DFT results

According to MACE-MPA-0 (machine-learned potential), Mg5CdPt4Au2 (I4/mmm) (at p = 15 GPa) has a min. optical phonon freq. at Γ (imag. as negative) of 70.40 1/cm.

According to PET-MAD-S 1.6 (machine-learned potential), SrZn2MgGa (I4mm) has a min. optical phonon freq. at Γ (imag. as negative) of 21.21 1/cm.

At the HSE06+D3 level, TiP2O6F2 (P-3m1) (+1.5% biaxial strain in the (0001) plane, other dimensions held) shows a min. optical phonon freq. at Γ (imag. as negative) of 59.07 1/cm.

According to DFT (r2SCAN), Sn5S4Se (R-3m) (cell parameters taken from Pb5S4Se) has a min. optical phonon freq. at Γ (imag. as negative) of -110.5 1/cm.